DFT results

When regular aluminum-oxygen bond near the interface of amorphous Al2O3 on amorphous In3GaZn2O8 (0.0 Å into the amorphous Al2O3 from interface 1, total charge 0, reaction: among the atoms of Al-O + H2, a step that breaks In-O, In-O, Zn-O, O-Al, O-Al, Al-O and H-H and forms Ga-H, Ga-O, In-H, Zn-O, Zn-O, O-Al, O-H and Al-O) is calculated with HISS (remark: one path at one site in one model; may include a change elsewhere in the stack; not checked against measurements), the energy change from the isolated neutral site and gaseous H2 to the initial state is 0.72 eV and the energy of the final state with respect to the neutral site plus free H2 is 1.26 eV.

When an O vacancy near the interface of amorphous Al2O3 on amorphous InGaZn4O7 (6.4 Å into the amorphous InGaZn4O7 from interface 1, total charge 0, reaction: the O vacancy + H2 → 2 H on its cations) is calculated with r2SCAN (remark: one path at one site in one model; not checked against measurements), the energy change from the isolated neutral site and gaseous H2 to the initial state is 0.33 eV, the E_TS relative to neutral site + H2(g) is 1.26 eV and the energy of the final state with respect to the neutral site plus free H2 is 0.05 eV.

We ran r2SCAN+rVV10 on an O vacancy near the interface of amorphous SiO2 on amorphous InGaZnO4 (model 2) (5.4 Å into the amorphous SiO2 from interface 1, total charge 0, reaction: Si-Si + H2 → Si-H + H-Si) (remark: one path at one site in one model; may include a change elsewhere in the stack; not checked against measurements) and found that its energy change from the isolated neutral site and gaseous H2 to the initial state is 0.19 eV, its E_TS relative to neutral site + H2(g) is 2.31 eV and its energy of the final state with respect to the neutral site plus free H2 is -0.24 eV.

We ran HSE06 on V_O near the a-HfO2/a-Al2O3 interface (0.9 Å into the amorphous HfO2 from interface 1, total charge 0, reaction: among the atoms of the O vacancy + H2, a step that breaks Hf-H, Hf-H and Al-H and forms Hf-H, Hf-H and Al-H) (remark: one path at one site in one model; not checked against measurements) and found that its energy change from the isolated neutral site and gaseous H2 to the initial state is -0.74 eV and its energy of the final state with respect to the neutral site plus free H2 is -0.74 eV.

We ran HSE06 on V_O near the a-Al2O3/a-InGa3Zn2O8 interface (1.1 Å into the amorphous InGa3Zn2O8 from interface 1, total charge 0, reaction: the O vacancy + H2 → 2 H on its cations) (remark: one path at one site in one model; not checked against measurements) and found that its energy change from the isolated neutral site and gaseous H2 to the initial state is 0.48 eV, its E_TS relative to neutral site + H2(g) is 1.16 eV and its energy of the final state with respect to the neutral site plus free H2 is -0.50 eV.

When regular gallium-oxygen bond near the interface of amorphous HfO2 on amorphous InGaZn4O7 (2.1 Å into the amorphous InGaZn4O7 from interface 1, total charge 0, reaction: Ga-O + H2 → Ga-H + H-O) is calculated with r2SCAN+rVV10 (remark: one path at one site in one model; not checked against measurements), the energy change from the isolated neutral site and gaseous H2 to the initial state is 0.98 eV and the E_TS relative to neutral site + H2(g) is 1.23 eV.

We ran r2SCAN on an O vacancy near the interface of amorphous HfO2 on amorphous SiO2 (5.5 Å into the amorphous HfO2 from interface 1, total charge 0, reaction: the O vacancy + H2 → 2 H on its cations) (remark: one path at one site in one model; not checked against measurements) and found that its energy change from the isolated neutral site and gaseous H2 to the initial state is 0.41 eV, its E_TS relative to neutral site + H2(g) is 0.48 eV and its energy of the final state with respect to the neutral site plus free H2 is -1.79 eV.

We ran HISS on a regular near-interface C-C bond in SiO2/polar-face 4H-SiC (model 4) (1.1 Å into the 4H-SiC from interface 1, the Si face, (0001), of 4H-SiC against SiO2, total charge 0, reaction: C-C + H2 → C-H + H-C) (remark: one path at one site in one model; not checked against measurements) and found that its energy change from the isolated neutral site and gaseous H2 to the initial state is 0.18 eV, its E_TS relative to neutral site + H2(g) is 3.91 eV and its energy of the final state with respect to the neutral site plus free H2 is 0.05 eV.